Computed values

Sn on In's site beside a vacancy of Se in free-standing monolayer InSe | r2SCAN+rVV10 with spin–orbit coupling (remark: such values missed their lab check) | double donor level (2+/+) above Ev: -0.87 eV | double donor level (2+/+) below Ec: 2.92 eV | ε(+2/+1) − E_vac: -7.11 eV | donor level (+/0) above Ev: 0.90 eV | donor level (+/0) below Ec: 1.15 eV | ε(+1/0) − E_vac: -5.34 eV
alpha-tellurium(IV) oxide, Zn interstitial | DD-RSH-CAM (remark: a lower state may be missing; the host's gap may be too wide; this method missed its lab check) | transition level (2+/0) above Ev: 2.98 eV | transition level (2+/0) below Ec: 1.95 eV